DFT results

When BaPtWO6 in P312 is calculated with DD-RSH-CAM, the calculated smallest direct gap is 4.530 eV.

We ran GGA-PBEsol on Tl₂PtIBr₅ in I4mm and found that its volume is 30.4 Å³/atom.

When magnesium cadmium telluride (MgCdTe₂) in P4̄m2 (at p = 1 GPa) is calculated with r²SCAN, the lowest optical phonon at the zone centre (negative if imaginary) is 42.28 cm⁻¹, the mean lattice thermal conductivity at 300 K is 5.639 W/(m K), the lattice thermal conductivity across the c axis at 300 K is 5.800 W/(m K), the lattice thermal conductivity along the c axis at 300 K is 5.316 W/(m K) and the mean lattice thermal conductivity at 300 K with a single isotope of each element is 5.766 W/(m K).

When LiIO3 (hexagonal, P63) is measured, the refractive index is 1.883 (at 633 nm). When LiIO₃ in Pmn2₁ is calculated with evGW0@r²SCAN, the onset of strong absorption (10 per μm) is 5.483 eV, the reflectance at 589 nm is 10.11 %, the refractive index at 589 nm is 1.932, the extinction coefficient at 589 nm is 0.000, the refractive index at 193 nm is 2.427 and the extinction coefficient at 193 nm is 0.603.

We ran r²SCAN on MgCd4S5 in R3m (-3.6% biaxial strain in the (11-20) plane, other dimensions held) and found that its lowest optical phonon at the zone centre (negative if imaginary) is 24.71 cm⁻¹.

When MoCo in Pmma is calculated with GGA-PBEsol, the volume is 12.5 Å³/atom.

We ran SevenNet-l3i5 (machine-learned potential) on SrTeF6 in C2/m (remark: doubtful) and found that its lowest optical phonon at the zone centre (negative if imaginary) is 36.60 cm⁻¹.

We ran LDA on I in P2/c ((001)-plane biaxial strain: -1%) and found that its energy relative to the unstrained cell is 0.327 meV/atom and its mean in-plane stress, positive in tension is -0.130 GPa.